{"compound": "SrYLuF8", "space_group": "C2/c", "method": "HSE06", "formation energy [eV per atom]": -4.2}
{"compound": "BaMgCu2P2", "space_group": "P-3m1", "method": "SevenNet-0 (machine-learned potential)", "remark": "without LO-TO splitting", "highest zone-center phonon frequency [cm⁻¹]": 229}
{"compound": "In4AlSb5", "space_group": "Cm", "method": "HSE06", "formation energy [eV per atom]": -0.2}
{"compound": "CdO", "space_group": "Fm-3m", "system": "+1.6% equibiaxial strain in (001)", "method": "r2SCAN", "density of states within about 0.2 eV of the Fermi level [states/eV per atom]": 0.057, "energy relative to the unstrained cell [meV/atom]": 4.137, "mean in-plane stress, positive in tension [GPa]": 3.186}